First-principles data

1. NbTeS4 [C2/m]: HSE06+D3(BJ) (remark: doubtful: the cell and its end members may not have kept one structure) energy of mixing ΔE_mix (reference states: TeS2 and NbS2, both in space group C2) 106.7 meV/atom